Simulation summary

bixbyite In2O3, Ga at the In position adjacent to an In vacancy, charge -3, on the In site with 6 O at 2.18 Å and the In site with 6 O at 2.13 to 2.23 Å, atom: In with 6 O at 2.08 to 2.31 Å, 3.3 Å from the defect by PBEsol ΔSCF on r²SCAN geometries (remark: such values missed their lab check, which had only other elements) -> indium 3d core-electron binding energy minus its value at the same site in the defect-free lattice -1.18 eV, In 3d core-level binding energy shift relative to the average over In sites in the perfect crystal -1.17 eV